chlorine-doped 2H-MoSe2 (P63/mmc) at a doping concentration of 2.0×10²¹ cm⁻³ (6.25% of Se sites), bulk layered host, neutral dopants in periodic supercell geometry, lattice held at undoped r2SCAN+rVV10 values, site sym. 3m, w/o SOC
functional: HSE06 on r2SCAN+rVV10 geometries
remark: not checked against measurements; another form is close in energy, and other methods may prefer it; its carriers are neither clearly free nor bound
theoretical average majority-spin in-gap impurity band energy relative to the VBM: 1.01 eV
theoretical lower edge of the majority-spin in-gap impurity band relative to the VBM: 0.58 eV
theoretical height of the majority-spin in-gap dopant band top above the VB edge: 1.59 eV
occupancy of the majority-spin in-gap impurity band: 89 %
proportion of the impurity-induced majority-spin gap states residing on chlorine: 6 %
combined contribution of the sites adjacent to the Cl dopant to the spin-majority defect band in the gap: 82 %

lead-doped P6₃mc GaN with 1.39% substitution on the gallium sublattice (6.1×10²⁰ dopant atoms/cm³), without spin-orbit coupling, periodic arrangement of neutral dopant atoms, undoped bulk r2SCAN cell dimensions
functional: TASK on r2SCAN geometries
remark: not checked against measurements
theoretical average majority-spin in-gap impurity band energy relative to the VBM: 2.11 eV
theoretical lower edge of the majority-spin in-gap impurity band relative to the VBM: 1.96 eV
theoretical height of the majority-spin in-gap dopant band top above the VB edge: 2.15 eV
occupancy of the majority-spin in-gap impurity band: 100 %
proportion of the impurity-induced majority-spin gap states residing on lead: 32 %
combined contribution of the sites adjacent to the Pb dopant to the spin-majority defect band in the gap: 53 %

SiGe (F-43m) with Mn on 3.12% of the Si sites (7.3×10²⁰ cm⁻³), ordered alloy, periodic array of neutral dopants, at the undoped r2SCAN lattice, no spin-orbit coupling
functional: r2SCAN
remark: not checked against measurements; its carriers are neither clearly free nor bound; the valence band edge is ill-defined
theoretical average majority-spin in-gap impurity band energy relative to the VBM: 0.31 eV
theoretical lower edge of the majority-spin in-gap impurity band relative to the VBM: 0.09 eV
theoretical height of the majority-spin in-gap dopant band top above the VB edge: 0.59 eV
occupancy of the majority-spin in-gap impurity band: 4 %
proportion of the impurity-induced majority-spin gap states residing on manganese: 20 %
combined contribution of the sites adjacent to the Mn dopant to the spin-majority defect band in the gap: 29 %

Zn-site-doped ZnO (P63mc, [Ce]/([Ce]+[Zn]) = 2.78%, N_Ce = 1.2×10²¹ cm⁻³), neutral dopant superlattice, lattice fixed at the undoped r2SCAN value, Cs site, without SOC
functional: HSE06 on r2SCAN geometries
remark: not checked against measurements; another form is close in energy, and other methods may prefer it
theoretical average majority-spin in-gap impurity band energy relative to the VBM: 1.90 eV
theoretical lower edge of the majority-spin in-gap impurity band relative to the VBM: 1.83 eV
theoretical height of the majority-spin in-gap dopant band top above the VB edge: 1.92 eV
occupancy of the majority-spin in-gap impurity band: 100 %
proportion of the impurity-induced majority-spin gap states residing on cerium: 91 %
combined contribution of the sites adjacent to the Ce dopant to the spin-majority defect band in the gap: 3 %